NdThCo4 (Pmmm) was studied in DFT-r2SCAN, where its cell volume per atom equals 18.8 Å3/atom.